First-principles data

BaPtSn₂As (space group I4mm) was studied in PBE, where its atomic volume equals 26.0 A^3/atom.